First-principles data

formula  system  method  remark  result
second intermediate formed when F⁻ cleaves the Si–N bond of the silicon nitride cluster model Si(NH2)2(OH)–NHSiH3 in water  4 further explicit waters, etchant at 1 mol/L, associative path; at this point: adduct  B3LYP-D4/C-PCM  -  Si–N distance to the leaving group 2.105 angstrom; new-bond length d(Si–F) 1.712 angstrom; new bond–leaving group bond angle 178 deg
gas-phase reaction Hf(CH3O)3Cp + cyclo[NHSiH2NHSiH2] → Hf(NHSiH2NHSiH2OCH3)(CH3O)2Cp  second reactant: a molecular model of a silazane ring of two Si; surface modeled: silicon nitride  ωB97X-D3(BJ)  a structure keeps a stray imaginary mode  separation between the Si and N atoms of the second reactant's reacting bond 1.73 angstrom; Mayer bond order of the reacting Si-N bond in the second reactant 1.05; Si Hirshfeld charge (reaction site, second reactant) 0.42 e